Computed values

formula & space group & case & method & result \\
\hline
monoclinic ordered HgTeSe0.5S1.5 & Cm, monoclinic & - & rVV10 & highest phonon frequency at q = 0 for the cell used in the calculation 305.9 cm⁻¹ \\
CdZn2S3 & I-4m2 & +0.75% biaxial strain in the (001) plane & GGA-PBEsol & atomic volume 21 Å^3/atom \\